Simulation summary

At the rev-vdW-DF2 level, Ir(111) with adsorbed CNC(CH3)NCHO shows a shortest bond from adsorbate C to surface Ir of 1.98 Å, a shortest bond from adsorbate N to surface Ir of 2.10 Å, a shortest bond from adsorbate O to surface Ir of 2.10 Å, a longest C-N bond length within the adsorbate of 1.41 Å, a C-C bond length within the adsorbate of 1.50 Å and a C-O bond length within the adsorbate of 1.26 Å.